Computed values

LiLaSTe [R-3m], biaxially strained by +1.5% in the (10-10) plane by r²SCAN → computed smallest direct gap 2.770 eV
Ni3S [Cmcm], biaxially strained by +3% in the (001) plane by WC → density of states within about 0.2 eV of the Fermi level 1.107 states/eV per atom
SnSi3Ge4 [Pm] by GFN1-xTB (tight binding) → volume 24.2 Å³/atom
Mo2Ta3Nb4 [P-3m1] by PET-OMAD-S (machine-learned potential) → bulk modulus 178 GPa
Ba2CuZnGe2 [P-6m2], on the lattice of Ba2CuZnSn2 by r²SCAN (remark: doubtful) → resistivity from phonons at 300 K (along c) 4449 μΩ cm
LaNaSe2 [R-3m] by MS2 → computed smallest direct gap 2.895 eV
InAgAu4 [C2/m] by LDA → density of states within about 0.2 eV of the Fermi level 0.318 states/eV per atom
Zn3Mg3S2Se4 [Cm], +1% strain applied along the [010] axis by HSE06 → volume 23.6 Å³/atom